According to rev-vdW-DF2, the band of the O-H stretch of OH bonded to Sn (3 modes per cell) at the reacting site before the step Sn-O-H* + HfCl4 → Sn-O-HfCl3* + HCl (earlier: SnCl4 binds at O-H and loses Cl as HCl, then H2O replaces the grafted group's Cl with OH, releasing HCl (three times)) on α-cristobalite SiO2(101) with 4.9 single silanols per nm² (1.6 nm² cell) (remark: not checked against measurements) has an integrated IR absorption intensity per cell, polarised along the surface normal of 56 km/mol.

According to rev-vdW-DF2, the band of the symmetric N-C stretch of CH3 bonded to N (3 modes per cell) at the reacting site after the step N-H* + Hf(NMe2)4 → N-Hf(NMe2)3* + HNMe2 on (NH2 + H)/AlN(10-10) at full coverage (one NH2 atop each surface Al, one H atop each surface N) (in-plane cell area of 0.9 nm²) (remark: not checked against measurements; the product may have lower forms) has an integrated IR absorption intensity per cell, polarised along the surface normal of 71 km/mol.

According to rev-vdW-DF2, the band of the O-H stretch of hydrogen-bonded OH bonded to two Al (the 4th highest in wavenumber of 4 such; one mode per cell) at the reacting site after the step O-H* + (O)2HfCl2* → (O)3HfCl* + HCl (earlier: HfCl4 binds at O-H and loses Cl as HCl, then the grafted group loses Cl as HCl to another O-H) on hydroxylated α-Al2O3(0001) slab bearing 15.3 bridging OH per square nanometer of surface (in-plane cell area of 1.4 nm²) (remark: not checked against measurements; the product may have lower forms) has an integrated IR absorption intensity per cell, polarised along the surface normal of 0.1 km/mol.

According to DFT-PBEsol, the band of the symmetric N-C stretch of CH3 bonded to N (2 modes per cell) at the reacting site after the step Si-H* + HfCp(NMe2)3 → Si-Hf(C5H5)(NMe2)2* + HNMe2 on (2×1)-reconstructed Si(100) surface with each dimer atom capped by a single H (in-plane cell area of 1.2 nm²) (remark: not checked against measurements; the product may have lower forms; rough, from few k-points) has an in-plane infrared intensity Ix + Iy per cell of 220 km/mol.

According to rev-vdW-DF2, the band of the Hf-Cl stretch of Cl bonded to Hf (one mode per cell) at the reacting site before the step HfCl3* → HfCl2* + Cl* (earlier: HfCl4 dissociates at its bond to Cl) on bare monoclinic HfO2(-111) (1.3 nm² cell) (remark: not checked against measurements) has an integrated IR absorption intensity per cell, polarised along the surface normal of 30 km/mol.

At the DFT-PBEsol level, the band of the bend of OH bonded to Ga and In (the 3rd highest in wavenumber of 4 such; one mode per cell) at the reacting site before the step O-SiH2(NEt2)* + H2O → O-SiH2(OH)* + HNEt2 (earlier: SiH2(NEt2)2 binds at O-H and loses NEt2 as HNEt2) on a-InGaZnO4 surface at a coverage of 6.9 OH/nm² (in-plane cell area of 1.2 nm²) (remark: not checked against measurements; one small patch, and a learned potential made the glass) shows an integrated IR absorption intensity per cell, polarised along the surface normal of 3.1 km/mol.

According to r2SCAN+rVV10, the band of the umbrella of CH3 bonded to N (2 modes per cell) at the reacting site after the step N-H* + Mo(NtBu)2(NMe2)2 → N-Mo(NtBu)2(NMe2)* + HNMe2 on (0001) face of beta-Si3N4 carrying 6.0 NH2 sites and 6.0 NH sites per nm² (in-plane cell area of 1.5 nm²) (remark: not checked against measurements; the product may have lower forms) has an integrated IR absorption intensity per cell, polarised along the surface normal of 0.0 km/mol.

At the DFT-PBEsol level, the band of the bend of OH bonded to two La (mixed with the bend of OH bonded to three La; the 2nd highest in wavenumber of 3 such; one mode per cell) at the reacting site before the step O-H* + HfCl4 → O-HfCl3* + HCl on hydroxyl-covered (0001) facet of hexagonal-phase La2O3 (10.0 OH/nm²) (in-plane cell area of 1.2 nm²) (remark: not checked against measurements; one of several forms of this termination) shows an integrated IR absorption intensity per cell, polarised along the surface normal of 49 km/mol.